[hybrid DFT (HSE06)] V_O with added S near the a-HfO2/a-SiO2 interface, 0.3 Å into the a-HfO2 from interface 1 (remark: one site in one model; a lower structure may be missing; not checked against measurements): passivation reaction energy (negative if exothermic) exchanging atoms with orthorhombic S8, Fermi level at mid-gap of amorphous HfO2 = -1.10 eV, passivation energy by reaction with H2S and release of H2, negative if exothermic, Fermi level at midgap of amorphous HfO2 = -0.68 eV
[DFT (r2SCAN)] Si4O5N2 on (001) silicon, Si dangling bond (backed by three Si, a model of the Pb1 centre) with added S near the interface, distance from interface 2 into the Si: 1.1 Å (remark: one site in one model; the site was built around H, so may be tight; a lower structure may be missing; the passivant also bonds to other atoms; not checked against measurements): passivation reaction energy (negative if exothermic) exchanging atoms with orthorhombic S8 (Fermi level at mid-gap of Si) = 0.19 eV, passivation reaction energy (negative if exothermic) from H2S, releasing H2, Fermi level at mid-gap of Si = 0.47 eV
[HISS] an As dangling bond (backed by one Al, one Ga and one In) with added S near the interface of Al2O3 on As-terminated In0.5Ga0.5As(001), 0.8 Å into the In0.5Ga0.5As from interface 2, the lower As-terminated (001) face of In0.5Ga0.5As against Al2O3 (remark: one site in one model; the defect moves or rebonds away from this site; the site was built around H, so may be tight; a lower structure may be missing; the passivant also bonds to other atoms; a nearby site is lower; a lower state of another sort isn't counted; not checked against measurements): passivation reaction energy (negative if exothermic) exchanging atoms with orthorhombic S8 (Fermi level at mid-gap of In0.5Ga0.5As) = -0.66 eV, passivation reaction energy (negative if exothermic) from H2S, releasing H2 (Fermi level at mid-gap of In0.5Ga0.5As) = -0.16 eV
[hybrid DFT (HSE06)] an O vacancy with added S near the interface of amorphous HfO2 on amorphous InGaZnO4, 5.7 Å into the amorphous HfO2 from interface 1 (remark: one site in one model; a lower structure may be missing; the passivant doesn't stay bonded at the defect; includes a wider rearrangement of the stack; an unsure charge correction; not checked against measurements): passivation reaction energy (negative if exothermic) exchanging atoms with orthorhombic S8, Fermi level at mid-gap of amorphous InGaZnO4 = -6.30 eV, passivation energy by reaction with H2S and release of H2, negative if exothermic, Fermi level at midgap of amorphous InGaZnO4 = -5.87 eV